When thermal ALD of Al3Sc on Al/Sc-terminated Al3Sc(111) from ScI3, then Al(CH3CH(CH2)CH3)3 (doses: 10 Pa for 2 s then 100 Pa for 10 s, with 5 s purges) is calculated with a mean-field microkinetic model on rev-vdW-DF2 (worse than guessing on published processes) (remark: this model missed its lab check; by-products leave only because the model's crowding weakens their binding; the cycles deposit an excess of the co-reactant's metal; the co-reactant alone keeps depositing its own metal; growth may be false, as a reactant would probably just condense), the net Al loading per cycle at T = 200 °C is 210 atoms/nm² and the net Sc loading per cycle at T = 200 °C is 0.10 atoms/nm². When thermal ALD of Al3Ta on Al-terminated Al3Ta(110) from TaI5, then AlI3, then H2 (doses: 10 Pa for 2 s then 100 Pa for 10 s then 100 Pa for 10 s, with 5 s purges) is calculated with a mean-field microkinetic model on RPBE//rev-vdW-DF2 (worse than guessing on published processes) (remark: this model missed its lab check; growth from the precursor alone may be false; no growth of Al3Ta; that may be false, as this functional puts deposition too far uphill; not yet steady), the net Al loading per cycle at T = 100 °C is -0.14 atoms/nm² and the net Ta loading per cycle at T = 100 °C is 0.00 atoms/nm². When thermal atomic layer deposition of RhAl on the Al/Rh-terminated RhAl(110) surface with sequential RhH(PF3)4 and Al(CH3CH(CH2)CH3)3 pulses (doses: 10 Pa for 2 s then 100 Pa for 10 s, with 5 s purges) is calculated with a mean-field microkinetic model on rev-vdW-DF2 (worse than guessing on published processes) (remark: this model missed its lab check; growth from the precursor alone may be false; saturation is unsure, as dense layers rebuild the surface; no growth of RhAl, with solid C favoured; that may be false, as this functional puts deposition too far uphill; the co-reactant alone keeps depositing its own metal; not yet steady), the net Al loading per cycle at T = 200 °C is 0.00 atoms/nm², the net Rh loading per cycle at T = 200 °C is 0.010 atoms/nm², the net Al loading per cycle at T = 300 °C is 0.011 atoms/nm² and the net Rh loading per cycle at T = 300 °C is 0.011 atoms/nm². When TiAl thermal ALD (TiBr4 → Al(CH3)3) on Al-terminated gamma-TiAl(110) (doses: 10 Pa for 2 s then 100 Pa for 10 s, with 5 s purges) is calculated with a mean-field microkinetic model on r²SCAN+rVV10//rev-vdW-DF2 (worse than guessing on published processes) (remark: this model missed its lab check; saturation is unsure, as dense layers rebuild the surface; the slab's lower magnetic state isn't used; no growth of TiAl, with solid TiC favoured; that may be false, as this functional puts deposition too far uphill; not yet steady), the net Al loading per cycle at T = 100 °C is -0.0089 atoms/nm² and the net Ti loading per cycle at T = 100 °C is 0.00 atoms/nm². We ran a mean-field microkinetic model on optB88-vdW//rev-vdW-DF2 (worse than guessing on published processes) on Al3Ti thermal ALD (substrate: Al-terminated Al3Ti(110), pulse 1: Ti(N(CH3)2)4, pulse 2: Al(CH3)2Cl, pulse 3: H2) (doses: 10 Pa for 2 s then 100 Pa for 10 s then 100 Pa for 10 s, with 5 s purges) (remark: this model missed its lab check; the model has no sink for the precursor's carbon, so any that stays limits growth; saturation is unsure, as dense layers rebuild the surface; no growth of Al3Ti, with solid AlN favoured; that may be false, as this functional puts deposition too far uphill; the co-reactant alone keeps depositing its own metal; not yet steady) and found that its net Al loading per cycle at T = 400 °C is 0.00 atoms/nm² and its net Ti loading per cycle at T = 400 °C is 0.00 atoms/nm². We ran a mean-field microkinetic model on r²SCAN+rVV10//rev-vdW-DF2 (worse than guessing on published processes) on thermal ALD of CoAl on Al/Co-terminated CoAl(110) from Co(iPr-amd)2, then AlH(CH3)2 (doses: 10 Pa for 2 s then 100 Pa for 10 s, with 5 s purges, iPr-amd: N,N'-diisopropylacetamidinate) (remark: this model missed its lab check; the precursor already loosens a ligand as it lands; the model has no sink for the precursor's carbon, so any that stays limits growth; the precursor may be bound too weakly, as this method favours another spin; the slab's lower magnetic state isn't used; the cycles deposit an excess of the co-reactant's metal, with solid C favoured) and found that its net Al loading per cycle at T = 400 °C is 72 atoms/nm² and its net Co loading per cycle at T = 400 °C is 0.00 atoms/nm². We ran a mean-field microkinetic model on r²SCAN+rVV10//rev-vdW-DF2 (worse than guessing on published processes) on thermal ALD of CuAl2 on Al-terminated θ-CuAl2(001) from Cu(dmap)2, then AlCl3, then H2 (doses: 10 Pa for 2 s then 100 Pa for 10 s then 100 Pa for 10 s, with 5 s purges, dmap: 1-dimethylamino-2-propoxide) (remark: this model missed its lab check; the precursor already loosens a ligand as it lands; the model has no sink for the precursor's carbon, so any that stays limits growth; saturation is unsure, as dense layers rebuild the surface; no growth of CuAl2, with solid C favoured; that may be false, as this functional puts deposition too far uphill) and found that its net Al loading per cycle at T = 100 °C is 0.00 atoms/nm² and its net Cu loading per cycle at T = 100 °C is 0.00 atoms/nm². When thermal ALD of RuAl on Al-terminated RuAl(100) from Ru3(CO)12, then Al(CH3)2Cl, then H2 (doses: 10 Pa for 2 s then 100 Pa for 10 s then 100 Pa for 10 s, with 5 s purges) is calculated with a mean-field microkinetic model on rev-vdW-DF2 (worse than guessing on published processes) (remark: this model missed its lab check; growth from the precursor alone may be false; the model has no sink for the precursor's carbon, so any that stays limits growth; no growth of RuAl, with solid C favoured; that may be false, as this functional puts deposition too far uphill; not yet steady), the net Al loading per cycle at T = 200 °C is 0.0052 atoms/nm² and the net Ru loading per cycle at T = 200 °C is 0.00 atoms/nm². We ran a mean-field microkinetic model on RPBE//rev-vdW-DF2 (worse than guessing on published processes) on thermal ALD of IrAl on the Al/Ir termination of IrAl(110) with Ir(acac)3 in the first half-cycle and AlH(CH3)2 in the second (doses: 10 Pa for 2 s then 100 Pa for 10 s, with 5 s purges, acac: acetylacetonate) (remark: this model missed its lab check; the model has no sink for the precursor's carbon, so any that stays limits growth; no growth of IrAl, with solid C favoured; that may be false, as this functional puts deposition too far uphill) and found that its net Al loading per cycle at T = 100 °C is 0.00 atoms/nm², its net Ir loading per cycle at T = 100 °C is 0.00 atoms/nm², its net Al loading per cycle at T = 200 °C is 0.00 atoms/nm², its net Ir loading per cycle at T = 200 °C is 0.00 atoms/nm², its net Al loading per cycle at T = 300 °C is 0.00 atoms/nm² and its net Ir loading per cycle at T = 300 °C is 0.00 atoms/nm². When the thermal ALD recipe for NiAl on NiAl(110) (Al/Ni termination, pulse 1: Ni(iPr-dad)2, pulse 2: AlI3, pulse 3: H2) (doses: 10 Pa for 2 s then 100 Pa for 10 s then 100 Pa for 10 s, with 5 s purges, iPr-dad: 1,4-diisopropyl-1,4-diazabutadiene) is calculated with a mean-field microkinetic model on r²SCAN+rVV10//rev-vdW-DF2 (worse than guessing on published processes) (remark: this model missed its lab check; the model has no sink for the precursor's carbon, so any that stays limits growth; no growth of NiAl, with solid AlN favoured; that may be false, as this functional puts deposition too far uphill), the net Al loading per cycle at T = 200 °C is 0.00 atoms/nm², the net Ni loading per cycle at T = 200 °C is 0.00 atoms/nm², the net Al loading per cycle at T = 300 °C is 0.0071 atoms/nm² and the net Ni loading per cycle at T = 300 °C is 0.0066 atoms/nm².